DFT results

orthorhombic ZrTiSiGe (Pmm2)
functional: GGA-PBEsol
D(E) averaged from about 0.2 eV below to about 0.2 eV above EF: 0.523 states/eV per atom

rhombohedral Co3NiSi4 (R3), uniaxial ε_[0001] = +2.4%, ε⊥ = 0
functional: AM05
D(E) averaged from about 0.2 eV below to about 0.2 eV above EF: 0.410 states/eV per atom
energy difference ΔE with respect to the unstrained lattice: 7.463 meV/atom
tension-positive uniaxial stress: 9.149 GPa